6R-TaSe2, +1% uniaxial strain along [11-20] | rVV10 | average DOS within approximately ±0.2 eV of the Fermi level: 0.670 states/eV per atom | strain energy per atom: 0.853 meV/atom | uniaxial stress (tension positive): 1.208 GPa
TaWMo2Co12 (P-6m2, No. 187), +1% biaxial strain in the (0001) plane | PBEsol+DMFT | maximum dynamically screened moment of a d shell in the paramagnetic state: 0.247 μ_B | largest unscreened (instantaneous) d-shell local moment: 1.776 μ_B | quasiparticle mass enhancement: 1.553
PdGeS (Pca21, No. 29), -0.75% biaxial strain in the (010) plane | r2SCAN | median optical transition energy: 2.452 eV | strain energy per atom: 1.754 meV/atom | mean in-plane stress σ_∥ (positive = tensile): -2.087 GPa
Fe2TeSeS2 (Pm, No. 6) | r2SCAN | average DOS within approximately ±0.2 eV of the Fermi level: 0.123 states/eV per atom
SO2 (P21) | mTASK | calculated direct gap E_g,dir: 4.003 eV
LuSe5 (Cmcm), +3% biaxial strain in the (010) plane, other dimensions held | r2SCAN+D3(BJ) | average DOS within approximately ±0.4 eV of the Fermi level: 0.568 states/eV per atom | strain energy per atom: 15.69 meV/atom | mean in-plane stress σ_∥ (positive = tensile): 2.797 GPa
GeSe3 (P21/m, No. 11), -0.8% biaxial strain in the (001) plane | LAK | average DOS within approximately ±0.2 eV of the Fermi level: 0.073 states/eV per atom
Mn4NO (I41md) | PBEsol+SOC (remark: not the ground state) | calculated band gap E_g: 0.00 eV